DFT results

Compound  Symmetry  Theory  Bulk modulus B0 [GPa]
rhombohedral In2CS  R3m, #160  vdW-DF2  47